DFT results

Compound	Symmetry	System	Functional	Remark	Result
MoSeTe	-	two-dimensional crystal	LDA	doubtful	ionization potential (IP) 5.20 eV
monoclinic PdPtGeSi	Cm	-	LDA	-	mean atomic volume 15.1 Å3/atom
orthorhombic NaO4Cl(001)	-	3.6 Å film	PW91	-	E_vac − E_CBM 1.46 eV
monoclinic Hf2VTiSi4	Pm	substitutional Sc on the vanadium site, 1 in 4	PET-OMat-S (machine-learned potential)	-	substitution energy -0.94 eV